First-principles data

1. ZnGaInO4 (P2/m), (Li_Zn + Li_Zn) complex, ordered-cation model, ground-state structure for each q: r2SCAN meta-GGA (remark: the pair may not be bound; not checked against measurements) transition level above valence band (-1/-2) 0.38 eV, pressure coefficient of the transition level's height above the valence band (-1/-2) -12 meV/GPa, pressure coefficient of the transition level's depth below the conduction band (-1/-2) 32 meV/GPa